{"compound": "Rh₅GaAs", "space_group": "P4/mmm, no. 123", "method": "PET-OMat-S (machine-learned potential)", "formation energy [eV/atom]": -0.3}
{"compound": "HgZn2SeTe2", "space_group": "P3m1", "method": "r²SCAN", "formation energy [eV/atom]": -0.4}
{"compound": "SrNiPdSi", "space_group": "R3m, no. 160", "method": "r²SCAN", "formation energy [eV/atom]": -0.6}
{"compound": "Fe₃Pd₂Pt₄Ni₃", "space_group": "P2/m, no. 10", "method": "r²SCAN", "remark": "doubtful: it includes the strain energy of another functional's geometry", "formation energy [eV/atom]": -0.2}
{"compound": "tetragonal Cu₂CdGeSe₄", "method": "LDA", "remark": "doubtful: it includes the strain energy of another functional's geometry", "formation energy [eV/atom]": -0.3}
{"compound": "Sc₂In₂GaN₅", "space_group": "R-3m, no. 166", "method": "r²SCAN+rVV10", "formation energy [eV/atom]": -0.9}
{"compound": "Sr₄Ir₄Ga₂SiGe", "space_group": "I4mm, no. 107", "method": "r²SCAN", "formation energy [eV/atom]": -0.7}
{"compound": "RuRhCo₂Al₄", "space_group": "I4/mmm, no. 139", "method": "optB88-vdW", "remark": "doubtful: it includes the strain energy of another functional's geometry", "formation energy [eV/atom]": -0.8}
{"compound": "Mg₃OSe₂", "space_group": "Immm, no. 71", "method": "SevenNet-l3i5 (machine-learned potential)", "formation energy [eV/atom]": -1.5}
{"compound": "Ti₄NO", "space_group": "I4₁md, no. 109", "method": "r²SCAN", "formation energy [eV/atom]": -1.7}
{"compound": "LuIrSi₃", "space_group": "I4mm, no. 107", "method": "HSE06", "remark": "doubtful: it includes the strain energy of another functional's geometry", "formation energy [eV/atom]": -0.8}
{"compound": "Nb₂Pd", "space_group": "Fmmm, no. 69", "method": "PET-OMat-S (machine-learned potential)", "formation energy [eV/atom]": -0.2}
{"compound": "K2NiF4-type La₂NiO₄", "method": "LDA", "remark": "doubtful: it includes the strain energy of another functional's geometry", "formation energy [eV/atom]": -3.0}
{"compound": "NbVO₅", "space_group": "P4/nmm, no. 129", "method": "MS1", "formation energy [eV/atom]": -2.6}
{"compound": "Hf₅Al", "space_group": "P-62m, no. 189", "method": "GGA-PBEsol", "formation energy [eV/atom]": -0.1}
{"compound": "GdZn2SiGe", "space_group": "P4/mmm", "method": "GGA-PBEsol", "formation energy [eV/atom]": -0.4}
{"compound": "Fe₃AlGe₂", "space_group": "P6/mmm, no. 191", "system": "FM state", "method": "rMS-RPBEl", "remark": "doubtful: it includes the strain energy of another functional's geometry", "formation energy [eV/atom]": -0.2}
{"compound": "PtAgCuAl", "space_group": "Pmmm, no. 47", "method": "OFR2", "formation energy [eV/atom]": -0.4}
{"compound": "GaTaO₄", "space_group": "P1, no. 1", "method": "HSE06", "formation energy [eV/atom]": -2.5}
{"compound": "SrAg₂SnS₄", "space_group": "I222, no. 23", "method": "PET-OMAD-S+D3(BJ) (machine-learned potential)", "formation energy [eV/atom]": -0.8}
{"compound": "La₆As₂SbBi₃", "space_group": "C2/m, no. 12", "method": "TM", "remark": "doubtful: it includes the strain energy of another functional's geometry", "formation energy [eV/atom]": -1.3}
{"compound": "InAlS₃", "space_group": "P6₃/mmc, no. 194", "method": "LDA", "remark": "doubtful: it includes the strain energy of another functional's geometry", "formation energy [eV/atom]": -0.9}
{"compound": "Au₂In", "space_group": "Pnma, no. 62", "method": "GGA-PBEsol", "formation energy [eV/atom]": -0.2}
{"compound": "SnBiTe3", "space_group": "P21/m", "method": "LDA", "remark": "doubtful: it includes the strain energy of another functional's geometry", "formation energy [eV/atom]": -0.2}
{"compound": "LaYMnRh₂", "space_group": "Pmmm, no. 47", "method": "optPBE-vdW", "remark": "doubtful: it includes the strain energy of another functional's geometry", "formation energy [eV/atom]": -0.6}
{"compound": "Hf3NbS8", "space_group": "R-3m", "method": "LDA", "remark": "doubtful: it includes the strain energy of another functional's geometry", "formation energy [eV/atom]": -1.5}
{"compound": "Rb₂NaNF₆", "space_group": "Fm-3m, no. 225", "method": "r²SCAN", "formation energy [eV/atom]": -1.7}
{"compound": "Cu2CoI4", "space_group": "Fmm2", "method": "GGA-PBEsol", "formation energy [eV/atom]": -0.3}
{"compound": "Rb2I3BrF2", "space_group": "Cmcm", "system": "Amm2 order with 50% unlike pairs", "method": "HSE06", "formation energy [eV/atom]": -1.4}
{"compound": "MnCoF₆", "space_group": "R-3, no. 148", "method": "WC", "remark": "doubtful: it includes the strain energy of another functional's geometry", "formation energy [eV/atom]": -2.2}
{"compound": "RbZnCO3F", "space_group": "P-6m2", "method": "r²SCAN+D3(BJ)", "remark": "doubtful: it includes the strain energy of another functional's geometry", "formation energy [eV/atom]": -1.8}
{"compound": "In4NP2Sb", "space_group": "P3m1", "method": "mBEEF", "formation energy [eV/atom]": 0.0}